* α-quartz silica (space group P3_221, No. 154), F interstitial complexed with C incorporated on the Si sublattice, spin state with total moment 1 μB for defect charge -2 and 0 μB for defect charge -3: DFT (r2SCAN) (remark: it has rearranged away from the named sites; the pair isn't bound at some charges; an unsure charge correction; such values missed their lab check) relaxation energy (charge -2, from the geometry of charge -3) 2.94 eV
* bixbyite indium oxide, Na incorporated on the In sublattice, In site surrounded by 6 O atoms averaging 2.19 Å away, m_tot(q = +1) = 1 μB, m_tot(q = 0) = 0 μB: DFT (r2SCAN) (remark: the same atoms are lower as another defect; from an extrapolated curve; such values missed their lab check) relaxation energy (charge +1, from the geometry of charge 0) 0.88 eV, Huang Rhys factor (charge +1, from the geometry of charge 0) 27
* hexagonal lanthanum oxide, N incorporated on the O sublattice, net spin moment: 1 μB for charge +4, 2 μB for charge +3, metastable defect configuration for charge +4: hybrid DFT (HSE06) (remark: may be a broken-symmetry spin state; one charge is never the lowest (negative U); such values missed their lab check) relaxation energy (charge +4, from the geometry of charge +3) 0.77 eV, Huang Rhys factor (charge +4, from the geometry of charge +3) 27, effective phonon energy (charge +4, along the +4/+3 configuration coordinate) 21 meV, relaxation energy (charge +3, from the geometry of charge +4) 1.07 eV, Huang Rhys factor (charge +3, from the geometry of charge +4) 39, effective phonon energy (charge +3, along the +4/+3 configuration coordinate) 22 meV
* β-Si3N4 (space group P63/m), Ge on Si's site next to P on Si's site, net spin 0 μB at charge -1 and 1 μB at charge -2, in a metastable form at charge -2: DFT (r2SCAN) (remark: it has rearranged away from the named sites; one charge is never the lowest (negative U); such values missed their lab check) relaxation energy (charge -1, from the geometry of charge -2) 1.45 eV, Huang Rhys factor (charge -1, from the geometry of charge -2) 34, effective phonon energy (charge -1, along the -1/-2 configuration coordinate) 38 meV, effective phonon energy (charge -2, along the -1/-2 configuration coordinate) 36 meV, emission width at 0 K (hole capture at charge -2) 0.62 eV
* HfO2 (space group Pca21), C on O's site, on the O site with 3 Hf neighbours at a mean 2.10 Å, net spin 0 μB at charge 0 and 1 μB at charge -1, in a metastable form at charge -1: DD-r²SCAN (remark: a lower electronic state was found; such values missed their lab check) relaxation energy (charge 0, from the geometry of charge -1) 1.27 eV, relaxation energy (charge -1, from the geometry of charge 0) 3.40 eV
* 4H-SiC (space group P63mc), vacancy of Si next to interstitial H, on the hexagonal site of Si, net spin 1 μB at charge 0 and 2 μB at charge -1: DFT (r2SCAN) (remark: may be a broken-symmetry spin state; the spin is unsure; such values missed their lab check) relaxation energy (charge 0, from the geometry of charge -1) 0.25 eV, Huang Rhys factor (charge 0, from the geometry of charge -1) 3.6, effective phonon energy (charge 0, along the 0/-1 configuration coordinate) 55 meV, relaxation energy (charge -1, from the geometry of charge 0) 0.25 eV, Huang Rhys factor (charge -1, from the geometry of charge 0) 3.7, effective phonon energy (charge -1, along the 0/-1 configuration coordinate) 56 meV
* HZO (space group Pc, No. 7), Sr incorporated on the Hf sublattice, spin state with total moment 1 μB for defect charge -1 and 0 μB for defect charge -2: HISS (remark: one charge is never the lowest (negative U); such values missed their lab check) relaxation energy (charge -1, from the geometry of charge -2) 1.45 eV, Huang Rhys factor (charge -1, from the geometry of charge -2) 39, effective phonon energy (charge -1, along the -1/-2 configuration coordinate) 33 meV, relaxation energy (charge -2, from the geometry of charge -1) 1.77 eV, Huang Rhys factor (charge -2, from the geometry of charge -1) 48, effective phonon energy (charge -2, along the -1/-2 configuration coordinate) 34 meV
* α-quartz germanium dioxide, Mg incorporated on the Ge sublattice, net spin moment: 0 μB for charge 0, 1 μB for charge -1, metastable defect configuration for charge 0: HISS (remark: it has rearranged away from the named sites; a lower electronic state was found; from an extrapolated curve; such values missed their lab check) relaxation energy (charge -1, from the geometry of charge 0) 5.18 eV